Computed values

compound, case, method, remark, bond length S-H [Å], bond length S-C [Å], bond length S-Zr (to the surface) [Å], hydrogen-bond length from H to its acceptor (donated to O) [Å], height above the adsorbate-free surface's top heavy atom [Å]
bare (-111) surface of monoclinic ZrO2, "S atom (bonded to H and C, and to Zr of the surface; donating an H bond to O) of intact adsorbed BuSH, adsorbed at an areal density of 0.75/nm²", r2SCAN+rVV10, "at best metastable, as a reacted form is lower", 1.37, 1.82, 2.82, 1.91, 1.6